First-principles data

Ba<sub>2</sub>BiIrO<sub>6</sub> [P-1] by r2SCAN meta-GGA => mean net atomic charge of Ba from Bader analysis 1.59 e, mean net atomic charge of Bi from Bader analysis 2.00 e, mean net atomic charge of Ir from Bader analysis 2.01 e, mean net atomic charge of O from Bader analysis -1.20 e
RbCu4P2 [R-3m] by r2SCAN meta-GGA => mean net atomic charge of Rb from Bader analysis 0.75 e, mean net atomic charge of Cu from Bader analysis 0.21 e, mean net atomic charge of P from Bader analysis -0.80 e
bismuth oxide fluoride [Pnma] by r2SCAN+rVV10 => mean net atomic charge of Bi from Bader analysis 2.05 e, mean net atomic charge of O from Bader analysis -1.24 e, mean net atomic charge of F from Bader analysis -0.81 e
LaPd<sub>2</sub>GeP [I4mm] by r2SCAN meta-GGA => mean net atomic charge of La from Bader analysis 1.61 e, mean net atomic charge of Pd from Bader analysis -0.41 e, mean net atomic charge of Ge from Bader analysis -0.06 e, mean net atomic charge of P from Bader analysis -0.72 e
SrZrSi<sub>2</sub>O<sub>7</sub> [C2] by r2SCAN meta-GGA => mean net atomic charge of Sr from Bader analysis 1.66 e, mean net atomic charge of Zr from Bader analysis 2.76 e, mean net atomic charge of Si from Bader analysis 3.32 e, mean net atomic charge of O from Bader analysis -1.58 e
platinum silicide [R-3m] by r2SCAN meta-GGA => mean net atomic charge of Pt from Bader analysis -1.66 e, mean net atomic charge of Si from Bader analysis 1.66 e
Cu<sub>2</sub>ZrTeSe<sub>2</sub> [C2/m] by r2SCAN meta-GGA => mean net atomic charge of Cu from Bader analysis 0.23 e, mean net atomic charge of Zr from Bader analysis 1.88 e, mean net atomic charge of Te from Bader analysis -0.46 e, mean net atomic charge of Se from Bader analysis -0.94 e
MnTa4Se8 [F-43m] by r2SCAN meta-GGA => mean net atomic charge of Mn from Bader analysis 1.12 e, mean net atomic charge of Ta from Bader analysis 1.60 e, mean net atomic charge of Se from Bader analysis -0.94 e
Y4ZnGa3 [P4/mmm] by r2SCAN meta-GGA => mean net atomic charge of Y from Bader analysis 1.45 e, mean net atomic charge of Zn from Bader analysis -1.22 e, mean net atomic charge of Ga from Bader analysis -1.53 e
EuAu2Cl8 [I422] by r2SCAN+rVV10 => mean net atomic charge of Eu from Bader analysis 1.81 e, mean net atomic charge of Au from Bader analysis 0.84 e, mean net atomic charge of Cl from Bader analysis -0.44 e
Zr<sub>4</sub>N<sub>5</sub> [C2/m] by r2SCAN meta-GGA => mean net atomic charge of Zr from Bader analysis 2.26 e, mean net atomic charge of N from Bader analysis -1.81 e
LiBaPuBr6 [P-31c] by r2SCAN+U => mean net atomic charge of Li from Bader analysis 0.92 e, mean net atomic charge of Ba from Bader analysis 1.61 e, mean net atomic charge of Pu from Bader analysis 1.97 e, mean net atomic charge of Br from Bader analysis -0.75 e
Li<sub>2</sub>Ni<sub>3</sub>GaO<sub>8</sub> [C2/m] by r2SCAN+U => mean net atomic charge of Li from Bader analysis 0.90 e, mean net atomic charge of Ni from Bader analysis 1.52 e, mean net atomic charge of Ga from Bader analysis 1.98 e, mean net atomic charge of O from Bader analysis -1.04 e
Sr<sub>2</sub>CaCu [Cmcm] by r2SCAN meta-GGA => mean net atomic charge of Sr from Bader analysis 0.97 e, mean net atomic charge of Ca from Bader analysis 0.47 e, mean net atomic charge of Cu from Bader analysis -2.42 e
Mo<sub>2</sub>SeS<sub>3</sub> [P-6m2] by r2SCAN+rVV10 => mean net atomic charge of Mo from Bader analysis 1.25 e, mean net atomic charge of Se from Bader analysis -0.50 e, mean net atomic charge of S from Bader analysis -0.66 e
Y<sub>5</sub>CoRh<sub>4</sub> [P4/mmm] by r2SCAN meta-GGA => mean net atomic charge of Y from Bader analysis 1.58 e, mean net atomic charge of Co from Bader analysis -1.35 e, mean net atomic charge of Rh from Bader analysis -1.63 e